Simulation summary

According to HSE06 hybrid DFT, a substitutional Si impurity at the P site (SiP) in tetragonal InAlP2 in P-4m2 (remark: not converged with the cell's size; a charge may not be stable; not checked against measurements) has a charge-state transition level (+/0) referenced to the VBM of 0.03 eV and a donor ionization energy (+/0) of 2.23 eV.
At the DD-r2SCAN level, a germanium divacancy (VGe–VGe) in zinc-blende SiGe (ordered compound, not a random alloy, M_tot(q = -1) = 1 μB, M_tot(q = -2) = 0 μB) (remark: the same atoms are lower as another defect) shows a charge-state transition level (-/2-) referenced to the VBM of 0.64 eV and a charge-state transition level (-/2-) under the CBM of 0.46 eV.
According to HSE06 + a hydrogenic model with r2SCAN's band mass, interstitial K in galena (PbS) in Fm-3m (remark: a lower state may be missing; spin-orbit coupling matters here, and is left out; this method missed its lab check) has a charge-state transition level (+/0) referenced to the VBM of 0.80 eV and a donor ionization energy (+/0) of 0.00 eV.
According to HSE06 hybrid DFT, a complex of a substitutional Bi dopant and a substitutional Te dopant (BiSi–TeSi) in diamond cubic silicon in Fd-3m (energetically preferred configuration in each charge state) has a charge-state transition level (+/0) referenced to the VBM of 1.04 eV, a pressure coefficient of the energy separation from the VBM up to the (+1/0) level of -11 meV/GPa and a pressure coefficient of EC − ε(+1/0) of -7 meV/GPa.
At the r2SCAN meta-GGA level, a complex of a substitutional N impurity at the O site and a Zn-site vacancy (NO–VZn) in B4 zinc oxide (M_tot = 1 μ_B at q = 0, M_tot = 2 μ_B at q = -1, metastable state at q = 0) (remark: one charge is never the lowest (negative U); may be a broken-symmetry spin state; this method missed its lab check) shows an acceptor ionization energy (0/-) of 0.19 eV and a charge-state transition level (0/-) under the CBM of 1.07 eV.
According to HSE06 hybrid DFT, Cl on C's site next to P on Si's site in 4H-SiC in P63mc (in its lowest form at each charge) (remark: its two charges lie on unlike sites or axes; not checked against measurements) has a charge-state transition level (2+/+) referenced to the VBM of 2.29 eV, a pressure coefficient of the energy separation from the VBM up to the (+2/+1) level of 6 meV/GPa and a pressure coefficient of EC − ε(+2/+1) of -3 meV/GPa.
According to DD-r2SCAN, a complex of a substitutional O impurity at the N site and a N-site vacancy (ON–VN) in β-silicon nitride (on N bonded to 3 Si at 1.73 Å on average and N bonded to 3 Si at 1.74 Å on average, magnetization 0 μB per cell at charge 0 and 1 μB per cell at charge -1, not the lowest-energy form at charge 0) has an acceptor ionization energy (0/-) of 3.73 eV and a charge-state transition level (0/-) under the CBM of 3.22 eV.
At the HSE06 hybrid DFT level, a substitutional Ti impurity at the Cd site (TiCd) in cubic Mg3CdTe4 in P-43m (chemically ordered alloy) (remark: spin-orbit coupling matters here, and is left out; less sure for a partly filled d or f shell; a charge may not be stable; the host's gap may be too narrow; this method missed its lab check) shows a charge-state transition level (2+/+) referenced to the VBM of 0.05 eV and a charge-state transition level (2+/+) under the CBM of 2.70 eV.
According to r2SCAN meta-GGA, a complex of a substitutional B impurity at the Ga site and an As-site vacancy (BGa–VAs) in ZB gallium arsenide (M_tot = 0 μ_B at q = +1, M_tot = 1 μ_B at q = 0, metastable state at q = 0) (remark: this method missed its lab check) has a charge-state transition level (+/0) referenced to the VBM of 0.77 eV and a donor ionization energy (+/0) of 0.19 eV.
According to HSE06 hybrid DFT, the N_O defect in a-In-Zn-O (In/Zn = 1/2) (on the oxygen site formerly bound to zinc at 2.00 and 2.09 Å and to indium at 2.08 and 2.09 Å) (remark: a learned potential made the glass; not checked against measurements, and a related check on crystals missed; one site in one model; may include the glass's own relaxation; a lower form of another sort isn't counted) has a charge-state transition level (+/-) referenced to the VBM of 1.96 eV.
According to DD-RSH-CAM, a substitutional Se impurity at the O site (SeO) in HfZrO4 (HZO) in Cmmm (4j site coordinated to 2 Hf and 1 Zr atoms, average bond length 2.10 Å) (remark: an unsure finite-size correction) has a charge-state transition level (6+/4+) referenced to the VBM of 2.32 eV and a charge-state transition level (6+/4+) under the CBM of 4.20 eV.
According to r2SCAN meta-GGA, Se on the Zn site (SeZn) in zinc-blende ZnSe (spin state with total moment 1 μB for defect charge +1 and 0 μB for defect charge 0) (remark: this method missed its lab check) has a charge-state transition level (+/0) referenced to the VBM of 0.30 eV and a donor ionization energy (+/0) of 1.57 eV.
According to HSE06 hybrid DFT, a substitutional Bi impurity at the Y site (BiY) in cubic yttrium oxide in Ia-3 (Y site surrounded by 6 O atoms averaging 2.28 Å away, m_tot(q = -1) = 1 μB, m_tot(q = -2) = 0 μB, q = -2 not in its ground-state configuration) (remark: one charge is never the lowest (negative U)) has a charge-state transition level (-/2-) referenced to the VBM of 4.60 eV and a charge-state transition level (-/2-) under the CBM of 1.05 eV.
According to r2SCAN with HSE06 band edges, a substitutional Pt impurity at the Al site (PtAl) in cubic GaAl3P4 in P-43m (chemically ordered alloy) (remark: spin-orbit coupling matters here, and is left out; less sure for a partly filled d or f shell; a charge may not be stable) has a charge-state transition level (2+/+) referenced to the VBM of 0.19 eV, a charge-state transition level (2+/+) under the CBM of 2.12 eV, a charge-state transition level (-/2-) referenced to the VBM of 2.04 eV and a charge-state transition level (-/2-) under the CBM of 0.26 eV.
According to HSE06 hybrid DFT, a complex of a substitutional O impurity at the As site and an Al-site vacancy (OAs–VAl) in cubic aluminum arsenide (energetically preferred configuration in each charge state) (remark: not checked against measurements) has a charge-state transition level (-/2-) referenced to the VBM of 1.06 eV, a pressure coefficient of the energy separation from the VBM up to the (-1/-2) level of -8 meV/GPa and a pressure coefficient of EC − ε(-1/-2) of -13 meV/GPa.
According to DD-RSH-CAM + a hydrogenic model with r2SCAN's band mass, Au in an interstitial position (Au_i) in rutile germanium dioxide (remark: a lower state may be missing; spin-orbit coupling matters here, and is left out; not converged with the cell's size; less sure for a partly filled d or f shell; the host's gap may be too wide; this method missed its lab check) has a charge-state transition level (+/0) referenced to the VBM of 5.17 eV and a donor ionization energy (+/0) of 0.02 eV.